DFT results

GeSi7C2 [No. 160] / HSE06 hybrid DFT / formation enthalpy: 0.35 eV/atom
barium hafnium tin oxide Ba3HfSn2O9 [No. 164] / vdW-DF-cx / formation enthalpy: -2.84 eV/atom
Cu2AlBS4 [I-4], +0.8% biaxial strain in the (001) plane / DFT (PBEsol) / cell volume per atom: 15.9 Å³/atom
barium platinum zinc silicide BaPtZn2Si [No. 107], in the BaPtZn2Ge lattice / r2SCAN meta-GGA / bulk resistivity at room temperature: 26.1 uOhm cm
TlGaMgSe2Te2 [No. 5], [001], [010] shear strain component = +1.5% / DFT (PBEsol) (remark: without LO-TO splitting) / maximum zone-center phonon frequency (no LO-TO splitting): 256 cm-1
Sc3AlN4 [R-3m], +2% biaxial strain in the (0001) plane / r2SCAN meta-GGA / cell volume per atom: 11.0 Å³/atom
Cd4SnSe2Te3 [No. 8], in the SnGe4Se2Te3 lattice / DFT (PBEsol) / mean nearest-neighbour (NN) spacing: 2.901 Å / average nearest-neighbor distance at the 6-coordinate Cd site: 2.916 Å
Si6CSn2Ge3 [No. 5] / PET-OMAD-S (machine-learned potential) / formation enthalpy: 0.16 eV/atom
indium bismuth nitride In4BiN3 [No. 215] / PET-OMAD-S (machine-learned potential) / cell volume per atom: 19.9 Å³/atom
intermetallic TiZr5 [No. 12] / r2SCAN meta-GGA / cell volume per atom: 22.1 Å³/atom
CuLa2SbS5 [No. 46] / PET-OMat-S (machine-learned potential) / lowest Γ-point phonon frequency excluding acoustic modes (imaginary reported as negative): -26.11 cm-1
Rb2HOBr [No. 11], ε_[001] = -0.5%, uniaxial / DFT (PBEsol) / static εr: 6.6
molybdenum aluminum carbide MoAlC [No. 129] / r2SCAN meta-GGA / volumetric mass density: 5.944 g/cc / mean nearest-neighbour (NN) spacing: 2.082 Å / lattice parameter a: 3.026 Å / unit-cell parameter c: 8.231 Å / average nearest-neighbor distance at the 5-coordinate Mo site: 2.166 Å
thallium cadmium rhodium chloride TlCdRhCl6 [No. 149], biaxially strained by +1% in the (10-10) plane, cell otherwise fixed / r2SCAN meta-GGA / lowest Γ-point phonon frequency excluding acoustic modes (imaginary reported as negative): 31.13 cm-1
ZrHfSe2Te2 [No. 12], (100) in-plane biaxial strain of -0.8% / r²SCAN+D3(BJ) / longest Hf–neighbour distance in the first coordination sphere: 2.865 Å / (100) out-of-plane strain: 0.349 %
SiC [No. 136], -3% [100] uniaxial strain, lateral dimensions fixed / HSE06 hybrid DFT / computed minimum direct energy gap: 3.572 eV [lab value: unstrained SiC (3C, F-43m): smallest direct gap = 6.0 eV (298 K)]